DFT results

amorphous InGaZnO4 (cooled at 270 K/ps), In atom (neighbours O at 2.08, 2.09, 2.12, 2.20 and 2.33 Å; nearest metal Zn at 2.94 Å; 7.58 Å from the defect) at an O vacancy holding one H (charge 0; as H on metal; the missing O was bonded to 2 In and 2 Zn; nearest metals Zn at 1.7 Å, Zn at 1.8 Å, Ga at 2.7 Å, In at 2.7 Å and Ga at 3.3 Å); LAK on r²SCAN geometries (remark: a learned potential made the glass; it may ionize in a larger cell; this form is never the stable one in HSE06); s-orbital spin population in the atom's PAW sphere 0.003 electrons; p-electron spin moment of the atom within its PAW sphere 0.001 electrons; atomic d spin population ρd within the PAW radius 0.000 electrons